Simulation summary

## La3AuAl3 (C2/m)
DFT-LDA results
average DOS within approximately ±0.4 eV of the Fermi level: 0.683 states/eV per atom

## TaW2SnS8 (P3m1)
mBEEF results
average DOS within approximately ±0.4 eV of the Fermi level: 0.207 states/eV per atom

## BaInGa2Ge (#5), point defect Si_Ge, 1 out of 5
GGA-PBEsol results
average DOS within approximately ±0.4 eV of the Fermi level: 0.356 states/eV per atom

## Pt7Cu (#225)
vdW-DF2 results
average DOS within approximately ±0.4 eV of the Fermi level: 1.156 states/eV per atom

## Nb2RuAl3 (#194)
GGA-PBEsol results
remark: doubtful: the average over energy may be far from the value at the Fermi level itself, and can even change the other way
average DOS within approximately ±0.4 eV of the Fermi level: 0.657 states/eV per atom

## Sr2Ag3Zn4Sn (#21)
r2SCAN meta-GGA results
average DOS within approximately ±0.4 eV of the Fermi level: 0.432 states/eV per atom

## hexagonal MnCoGe (#194), point defect Pb_Mn, 1 out of 12
r2SCAN+rVV10 results
average DOS within approximately ±0.4 eV of the Fermi level: 0.512 states/eV per atom
spin polarisation near the Fermi level: -19.51 %
total magnetic moment per cell: 47.65 μB
max. atomic spin moment ms: 3.839 μB

## Zr4NiCu (#97), point defect Ta_Zr, 1 out of 16
HSE06 hybrid DFT results
remark: doubtful: the cells may differ in a second way, such as a distortion that only some of them made, so their differences needn't come from the stated change
average DOS within approximately ±0.4 eV of the Fermi level: 0.784 states/eV per atom

## Sc3CuO (#63), point defect V_O⁰, cell size N_atoms = 30
HSE12 results
average DOS within approximately ±0.4 eV of the Fermi level: 0.560 states/eV per atom

## Rh8Al7Sb (#139), near pair
HSE06 hybrid DFT results
average DOS within approximately ±0.4 eV of the Fermi level: 0.245 states/eV per atom

## ordered Ba0.5Sr1.5Zn (#99), point defect Zr_Sr (13-fold site), 1 out of 12
GGA-PBEsol results
average DOS within approximately ±0.4 eV of the Fermi level: 0.869 states/eV per atom

## Co3Ni2ZnSi9 (#12), near pair
GGA-PBEsol results
average DOS within approximately ±0.4 eV of the Fermi level: 0.327 states/eV per atom